Calculated properties

GaCu2Li (Fm-3m) by r²SCAN, from the Fermi surface -> average plasma frequency ω_p 8.89 eV
Nb2Ni (I4/mcm) by r2SCAN -> ⟨σ_abs⟩/V over the 700–1350 nm band for a small sphere in H₂O 3.4 μm² per μm³, ⟨σ_abs⟩/V over the 400–700 nm band for a small sphere in H₂O 11.7 μm² per μm³